{"compound": "Rb3Y3HfSe8", "space_group": "R-3m", "method": "r2SCAN+rVV10", "electron mass (in the ab plane) [m_e]": 0.49, "electron mass (along c) [m_e]": 1.5}
{"compound": "KIrBeH6", "space_group": "P312", "method": "r²SCAN", "electron mass (in the ab plane) [m_e]": 0.72, "electron mass (along c) [m_e]": 1.4}
{"compound": "O6 Pd1 Pu1 Sr1", "space_group": "P-31c", "method": "r²SCAN", "electron mass (in the ab plane) [m_e]": 23}
{"compound": "C4H10Cl4S2Te", "space_group": "P2_1", "method": "r2SCAN+rVV10", "electron mass (along b) [m_e]": 1.4, "electron mass (along [10−1]) [m_e]": 1.5, "electron mass (at 6° from [101]) [m_e]": 20}
{"compound": "Rb4Mn3F10", "space_group": "I4/mmm", "method": "r2SCAN+U", "electron mass (in the ab plane) [m_e]": 0.49, "electron mass (along c) [m_e]": 0.57}
{"compound": "Fr3 K1 O6 Te2", "space_group": "P-3m1", "method": "r2SCAN+rVV10", "electron mass (in the ab plane) [m_e]": 1.1, "electron mass (along c) [m_e]": 5.8}
{"compound": "Hf1 K3 Sc3 Se8", "space_group": "R-3m", "method": "r2SCAN+rVV10", "electron mass (in the ab plane) [m_e]": 0.62, "electron mass (along c) [m_e]": 1.6}
{"compound": "C32H24N2O8Rh2", "space_group": "C2/m", "method": "r2SCAN+rVV10", "electron mass (along b) [m_e]": 0.96}
{"compound": "Bi1 Cs1 O2", "space_group": "C2/c", "method": "r²SCAN", "electron mass (along b) [m_e]": 0.90, "electron mass (at 6° from c) [m_e]": 0.92, "electron mass (at 6° from the normal to the bc plane) [m_e]": 1.6}
{"compound": "Br5 K1 Mg1 Zn1", "space_group": "C2/c", "method": "r2SCAN+rVV10", "electron mass (at 3° from the normal to the ab plane) [m_e]": 0.32, "electron mass (along b) [m_e]": 0.34, "electron mass (at 3° from a) [m_e]": 0.38}
{"compound": "BaCuBSe3", "space_group": "C2/m", "method": "r2SCAN+rVV10", "electron mass (along b) [m_e]": 0.22, "electron mass (at 2° from the normal to the bc plane) [m_e]": 1.0, "electron mass (at 2° from c) [m_e]": 1.2}
{"compound": "Cu1 Mn2 O6", "space_group": "P-31m", "method": "r2SCAN+U+rVV10", "electron mass (in the ab plane) [m_e]": 3.1, "electron mass (along c) [m_e]": 2.4}